Computed values

formula & symmetry & system & functional & mean outward shift of the defect site's first shell of neighbours [Å] & largest shift of a host atom [Å] \\
\hline
Zr2InAl & P4/mmm & neutral Zr vacancy, 32-atom cell & DFT (r2SCAN) & -0.044 & 0.129 \\
YZrSb & I4/mmm, no. 139 & neutral Y vacancy (V_Y), 30-atom cell & DFT (r2SCAN) & -0.019 & 0.046 \\